Formula  Symmetry  Functional  Result
tetragonal W3Si4  I4/mmm  PET-MAD-S 1.6 (machine-learned potential)  frequency of the lowest Γ-point optical mode (negative values denote imaginary frequencies) 122.5 cm^-1
rhombohedral ScInSe2  R-3m  r²SCAN  unit-cell parameter a 3.928 Å; lattice constant c 22.96 Å